DFT results

crystal  symmetry  case  functional  remark  result
bare (0001)-oriented slab of hexagonal La2O3  -  N atom (in C2H6N; bonded to 2 C, and to 2 La of the surface) of the adsorbed product of the step Hf(NMe2)4 → Hf(NMe2)3* + NMe2*, coverage 0.83 per nm²  HSE06 ΔSCF on r²SCAN+rVV10 geometries  not checked against measurements; the product may have lower forms; a little less sure, as it converged slowly  N 1s binding energy shift relative to N bonded to 2 C and one Hf in gas-phase TDMAH -1.06 eV
gaseous SiF2⁺  -  doublet, cation of: silicon difluoride  ωB97X-D3(BJ)  -  Hirshfeld charge q(Si) 1.11 e; Hirshfeld net atomic charge on each fluorine -0.05 e; Hirshfeld spin on Si 0.81; per-atom F Hirshfeld spin population 0.10
tetragonal BaTiO3  P4mm  W_Ti center  r²SCAN with HSE06 band edges + a polaron self-interaction correction  the perfect host is probably unstable at 0 K; spin-orbit coupling matters here, and is left out; less sure for a partly filled d or f shell; the host's gap is unsure  (2+/+) thermodynamic transition level above the valence band edge 3.07 eV; (2+/+) thermodynamic transition level below the conduction band edge 0.24 eV
polar o-HfO2 with 12.5% of the cations replaced by Er and 3.12% of the O sites left vacant as compensation  -  stress-free, one quasi-random Hf28Er4O62 cell  r²SCAN+rVV10  not checked against measurements  B_VRH 214 GPa; G_VRH 94 GPa